Simulation summary

## Cr2Si2O7 in C2/m
DFT (r2SCAN) results
remark: not the ground state
a-axis length: 6.167 Å
b: 8.246 Å
cell parameter along the c axis: 4.617 Å

## cubic OsBaO3, Os-site Sb, 1 in 7
DFT (r2SCAN) results
a-axis length: 4.077 Å
⟨d_NN⟩ (dopant site, 6-fold coordination): 2.171 Å
atomic volume change ΔΩ/Ω_0: 3.733 %

## L12 Pt3V, Pt-site Mg, 1 in 24
DFT (r2SCAN) results
a-axis length: 3.902 Å
⟨d_NN⟩ (dopant site, 12-fold coordination): 2.762 Å
atomic volume change ΔΩ/Ω_0: 0.252 %

## hexagonal GaZn2Y in P6_3/mmc, hexagonal
DFT (r2SCAN) results
a-axis length: 4.298 Å
cell parameter along the c axis: 9.249 Å
mass per unit volume: 6.496 g/cm³
mean nearest-neighbour distance: 2.682 Å
minimum interatomic distance: 2.608 Å

## Mg14YSc in P4/mmm, In substituting for Mg (next to 8 Mg), 7.14% In
DFT (r2SCAN) results
remark: doubtful: the k-mesh, or the interpolation on it, may be too coarse
a-axis length: 6.959 Å
cell parameter along the c axis: 7.611 Å
⟨d_NN⟩ (dopant site, 8-fold coordination): 3.032 Å
atomic volume change ΔΩ/Ω_0: -0.644 %

## VWRhPt in Pmmm, Ni substituting for Pt, 1 in 8
DFT (r2SCAN) results
a-axis length: 3.790 Å
b: 3.828 Å
cell parameter along the c axis: 3.905 Å
⟨d_NN⟩ (dopant site, 12-fold coordination): 2.681 Å
atomic volume change ΔΩ/Ω_0: -0.890 %

## monoclinic Ni9Y2Mg in C2/m, monoclinic, Y-site Hf, 1 in 6
DFT (PBEsol) results
a-axis length: 8.371 Å
b: 4.833 Å
cell parameter along the c axis: 8.398 Å
⟨d_NN⟩ (dopant site, 16-fold coordination): 2.899 Å
atomic volume change ΔΩ/Ω_0: -0.977 %

## tetragonal Rh2CaSrGe2 in P4mm, tetragonal, Ca-site Sc, 1 in 4
DFT (r2SCAN) results
a-axis length: 4.168 Å
cell parameter along the c axis: 7.469 Å
⟨d_NN⟩ (dopant site, 8-fold coordination): 2.850 Å
atomic volume change ΔΩ/Ω_0: -0.669 %

## tetragonal AlPdBaSi2 in I-4m2, tetragonal
DFT (r2SCAN) results
a-axis length: 4.333 Å
cell parameter along the c axis: 10.72 Å
mass per unit volume: 5.394 g/cm³
mean nearest-neighbour distance: 2.719 Å
minimum interatomic distance: 2.566 Å

## tetragonal Bi2NiO6 in P4_2/mnm, tetragonal
DFT (r2SCAN) results
a-axis length: 4.816 Å
cell parameter along the c axis: 9.735 Å

## trigonal Zn6Mg2S7Se in P3m1, trigonal
DFT (r2SCAN) results
a-axis length: 3.881 Å
cell parameter along the c axis: 25.42 Å

## kesterite-type CZTSe, Cu-site Pt (site 1 of 2), 1 in 10
DFT (r2SCAN) results
a-axis length: 5.709 Å
cell parameter along the c axis: 11.42 Å
⟨d_NN⟩ (dopant site, 4-fold coordination): 2.468 Å
atomic volume change ΔΩ/Ω_0: 0.700 %

## Si5C7 in Pm, Al substituting for Si (site 5 of 5), 1 in 20
DFT (r2SCAN) results
a-axis length: 5.321 Å
b: 3.017 Å
cell parameter along the c axis: 7.479 Å
⟨d_NN⟩ (dopant site, 3-fold coordination): 1.937 Å
atomic volume change ΔΩ/Ω_0: 0.307 %

## tetragonal Ga4Co3Fe in P4/mmm, tetragonal, Ga-site Sn (next to 4 Co and 4 Fe), 1 in 16
DFT (PBEsol) results
a-axis length: 2.860 Å
cell parameter along the c axis: 11.41 Å
⟨d_NN⟩ (dopant site, 8-fold coordination): 2.537 Å
atomic volume change ΔΩ/Ω_0: 1.754 %

## hexagonal Al3NiNb2 in P6_3/mmc, hexagonal
DFT (r2SCAN) results
a-axis length: 5.126 Å
cell parameter along the c axis: 7.795 Å

## rhombohedral tristrontium dibismuthide in R-3c, rhombohedral
hybrid DFT (HSE06) results
a-axis length: 8.570 Å
cell parameter along the c axis: 21.85 Å
mass per unit volume: 4.881 g/cm³
mean nearest-neighbour distance: 3.325 Å
minimum interatomic distance: 3.325 Å

## monoclinic HfCl2Br2 in P2/c, monoclinic, Br-site S, 1 in 12
r²SCAN+D3(BJ) results
a-axis length: 6.337 Å
b: 7.962 Å
cell parameter along the c axis: 6.204 Å
d_avg (doped site to nearest atom): 2.366 Å
atomic volume change ΔΩ/Ω_0: -0.291 %

## hexagonal Ni3PdLaB in P6/mmm, hexagonal, Ni-site Co, 1 in 18
DFT (r2SCAN) results
a-axis length: 5.159 Å
cell parameter along the c axis: 7.155 Å
⟨d_NN⟩ (dopant site, 2-fold coordination): 1.987 Å
atomic volume change ΔΩ/Ω_0: -0.162 %

## LiNbO3-type lithium tantalate
hybrid DFT (HSE06) results
a-axis length: 5.139 Å
cell parameter along the c axis: 13.78 Å
measured: a = 5.154, c = 13.784 Å (298 K, melt Ta/Li ratio 1.000)

## trigonal RhGe4 in P3_121, trigonal, Ge-site Al (site 1 of 3), 1 in 24
DFT (r2SCAN) results
a-axis length: 6.202 Å
cell parameter along the c axis: 7.830 Å
⟨d_NN⟩ (dopant site, 9-fold coordination): 2.714 Å
atomic volume change ΔΩ/Ω_0: -0.245 %

## triclinic Pt4SSe4Te3 in P1, triclinic
rVV10 results
a-axis length: 3.910 Å
b: 6.745 Å
cell parameter along the c axis: 11.40 Å

## rhombohedral Ag3TeSe3Br in R3m, rhombohedral
hybrid DFT (HSE06) results
a-axis length: 8.235 Å
cell parameter along the c axis: 11.95 Å
mass per unit volume: 5.452 g/cm³
mean nearest-neighbour distance: 2.597 Å
average distance between Br and its 3 nearest neighbours: 2.767 Å

## monoclinic ordered Hf0.4Zr0.6Se2 in C2/m, monoclinic
HSE06+D3 results
a-axis length: 23.26 Å
b: 3.759 Å
cell parameter along the c axis: 9.075 Å
mass per unit volume: 6.101 g/cm³
mean nearest-neighbour distance: 2.669 Å
angle between the a and c axes of the conventional cell: 103.0 deg

## pyrite-type magnesium peroxide, Mg-site In, 12.5% In
DFT (r2SCAN) results
a-axis length: 4.903 Å
⟨d_NN⟩ (dopant site, 6-fold coordination): 2.173 Å
atomic volume change ΔΩ/Ω_0: 4.352 %